Computed values

- GaAl2P3 [Cc]: r2SCAN mass per unit volume 2.93 g/cm³, energy above the convex hull of competing phases 3 meV/atom, cohesive energy per atom 4.03 eV atom⁻¹
- CaBi2O4 [C2/m, no. 12]: r²SCAN+rVV10 heat of formation -1.90 eV atom⁻¹
- La2MgSb2 [I4/mmm]: r2SCAN bulk elastic modulus 54 GPa
- Cu2CdGeTe2Se2 [C2, no. 5]: HSE06+D3 V/N 24.7 A^3/atom
- Ca7Ti8GeTe8O48 [P312]: HSEsol calculated band gap E_g 3.11 eV
- Ag2HgSnTe3S [Cm]: HSE06 calculated lowest direct bandgap 0.57 eV
- HfPt2 [Cmcm]: r²SCAN+rVV10 V/N 17.0 A^3/atom
- Fe3CoAl4 [I4/mmm, no. 139], (321) facet: r2SCAN surface energy γ 2.23 J/m²
- Sr(VO)2(PO4)2 [Fdd2, no. 43]: HSE06 calculated lowest direct bandgap 3.42 eV, mass per unit volume 3.95 g/cm³, energy above the convex hull of competing phases -3 meV/atom
- Ba3Al2Si2 [Immm], (001) surface: r2SCAN ΔE_CO* (r2SCAN) -0.94 eV
- Gd3V2N6 [I4/mmm, no. 139]: r2SCAN shear modulus 100 GPa, modulus of elasticity 254 GPa
- Cu2ZrIn [Fm-3m, no. 225], (100) facet: r2SCAN surface energy γ 1.74 J/m²
- Pd6S [P-31c, no. 163], (11-22) facet: r2SCAN surface energy γ 1.20 J/m²
- BaCu2Te2 [Pnma, no. 62]: r²SCANh magnetization M 0.00 Bohr magnetons per atom
- Hf4GaAlC2 [P-6m2, no. 187], (20-21) facet: PBEsol surface energy γ 2.19 J/m²
- La16Ni7SnIr8O48 [P-1, no. 2]: r²SCAN+U (remark: the magnetic order is undecided) magnetization M 0.05 Bohr magnetons per atom
- WO3 [Pbcm, no. 57], Ta_W: the study of a defect (r²SCAN, along one configuration coordinate) full width at half maximum of the defect emission at room temperature 0.57 eV, HR factor of the defect 14.2
- Ag2GeTe2S [Cmc21]: r²SCAN+rVV10 Wulff shape flatness 1.48, Wulff area fraction of the main facet family 33 %, mean specific surface energy of the Wulff polyhedron 0.308 J/m²
- Y2ZrN3 [P-3m1]: PBEsol V/N 13.3 A^3/atom
- Cu2Mn3O8 [C2/m, no. 12]: r2SCAN magnetization M 0.00 Bohr magnetons per atom
- YAg3Te3 [R-3, no. 148], neutral V_Te: r²SCAN+rVV10 M_tot(with vacancy) − M_tot(pristine) 0.00 μB
- BaGaN [C2/m, no. 12], (11-2) facet: r2SCAN work function φ 2.41 eV
- AgMg2GaS4 [Pmn21]: the study of doping limits (r²SCAN, against HSE06's band edges) p-type dopability limit above the valence band edge 0.91 eV, n-type doping limit below the conduction band minimum 0.901 eV
- Mg4Cd11ZnTe16 [I-42m, no. 121], (312) facet: r2SCAN surface energy γ 0.44 J/m²
- Cu2HgSnTe4 [I-42m], (102) surface: r2SCAN work function φ 5.10 eV
- A15 Nb3Te, He_i: r2SCAN binding energy of a single interstitial He atom -3.90 eV, change in cell volume induced by one extra helium atom 9.2 Å^3, change in total magnetization of the cell upon insertion of one He atom 0.00 μB
- TiTe5 [Cmcm], (041) surface: optB86b-vdW work function φ 4.71 eV
- Ba2PI [R-3m, no. 166]: r2SCAN shear modulus 16 GPa, modulus of elasticity 39 GPa
- Lu8Y7CrO24 [P-3m1, no. 164]: r²SCAN0 max. atomic moment 2.62 μB, J_s 0.06 T
- La3Pt2Si3 [Cmcm], (041) surface: r2SCAN work function φ 3.11 eV
- Be8Sn7SiAs12P4 [P1, no. 1], (-121) facet: r2SCAN surface energy γ 0.91 J/m²
- LiBiS2 [I41/amd, no. 141]: r²SCAN+rVV10 bulk elastic modulus 56 GPa